| compound | system | functional | remark | result |
|---|---|---|---|---|
| O vacancy with added H near the amorphous HfO2/amorphous SiO2 interface | 5.5 Å deep in a-SiO2, measured from interface 1 | r2SCAN | one site in one model; a metastable level in HSE06; the passivant doesn't stay bonded at the defect; its depth differs with its charge; the same calculation in HSE06 missed its lab check | (0/-1) charge transition level above the VBM of amorphous HfO2 2.23 eV |
| oxygen vacancy near the a-HfO2/a-Al2O3 interface | 0.9 Å deep in a-HfO2, measured from interface 1 | TASK | one site in one model; a metastable level in HSE06; a nearby site is lower; a lower state of another sort isn't counted; the same calculation in HSE06 missed its lab check | (+1/0) charge transition level above the VBM of amorphous HfO2 2.75 eV |